Computed values

r2SCAN+rVV10 run on α-cristobalite SiO₂(101) slab terminated by single silanols at a coverage of 4.9 nm⁻², MoCl5 adsorbed, 1.63 nm² cell (remark: includes a surface proton's move) finished: change in the cell's dipole moment on adsorption (positive if its positive end points outward) = -0.43 e Å, zero-point correction to the adsorption energy = -0.02 eV, harmonic entropy of adsorption (250 °C, 1 bar) = -207 J/(mol K)